DFT results

Ruddlesden-Popper Fe$_{2}$La$_{2}$BaO$_{7}$ by r²SCAN => density 6.61 g/cm³, energy above competing phases -10 meV/atom, cohesive energy 6.09 eV/atom
orthorhombic SnZnSrSe$_{4}$ (space group Fdd2, No. 43) by r2SCAN+rVV10 => density 5.01 g/cm³, energy above competing phases 3 meV/atom, cohesive energy 3.64 eV/atom [observed: SnZnSrSe4 (orthorhombic): density 5.009 g/cm³ (X-ray density)]
Ba2AlV2F11 (space group P32) by r2SCAN+U => density 4.57 g/cm³, energy above competing phases 44 meV/atom
trigonal HgAs$_{2}$ (space group P$\bar{3}$m1, No. 164) by r2SCAN+rVV10 => density 7.21 g/cm³, energy above competing phases 36 meV/atom, cohesive energy 2.24 eV/atom
tetragonal Cd$_{5}$OS$_{4}$ (space group I$\bar{4}$m2, No. 119) by r²SCAN => density 5.07 g/cm³, energy above competing phases 48 meV/atom, cohesive energy 2.85 eV/atom
rhombohedral Y$_{4}$N$_{3}$ (space group R$\bar{3}$m, No. 166) by r2SCAN+rVV10 => density 5.48 g/cm³, energy above competing phases 20 meV/atom, cohesive energy 6.26 eV/atom, states at Fermi level 0.22 per eV per atom
C14 Laves phase Fe$_{2}$Ta by r²SCAN => density 12.00 g/cm³, energy above competing phases -9 meV/atom, cohesive energy 5.85 eV/atom, states at Fermi level 0.84 per eV per atom
tetragonal Nb$_{3}$Ta$_{5}$ (space group P4/mmm, No. 123) by r²SCAN => density 13.61 g/cm³, energy above competing phases 9 meV/atom, cohesive energy 7.38 eV/atom, states at Fermi level 1.31 per eV per atom